| formula | space group | system | functional | remark | result |
|---|---|---|---|---|---|
| tetragonal HfRh2Al5(100) slab | I4/mmm | slab thickness = 4.1 Å | DFT (r2SCAN) | - | calculated band gap 0.0 eV |
| trigonal FeCo3Pd2(10-10) slab | P-3m1 | slab thickness = 6.8 Å | HSEsol | - | calculated band gap 0.0 eV |
| PuOF | P4/nmm | - | rMS-RPBEl | doubtful | density of states within about 0.2 eV of the Fermi level 1.617 states/eV per atom; spin polarisation near the Fermi level 100 % |
| A15 Ta3Sn | - | - | hybrid DFT (HSE06) | - | density of states within about 0.4 eV of the Fermi level 0.797 states/eV per atom |
| L12 Fe3Pt | Pm-3m | - | PBEsol+DMFT | - | largest lasting moment of a d shell in the paramagnet 1.926 μB; largest instantaneous moment of a d shell 2.466 μB |
| triclinic NbV3O10 | P1 | - | HLE17 | - | calculated band gap 1.7 eV |
| monoclinic Sb6STe8 | Cm | neutral vacancy on the Te sublattice (site 5 of 5), relative to the pure elements, supercell of 30 atoms | r²SCAN+D3(BJ)-ATM | - | formation energy 1.5 eV |
| tetragonal SrAu2Ga2 | P4/nmm | neutral vacancy on the Au sublattice (4-fold site), calculated in a cell of 30 atoms | HSEsol | - | density of states within about 0.4 eV of the Fermi level 0.393 states/eV per atom |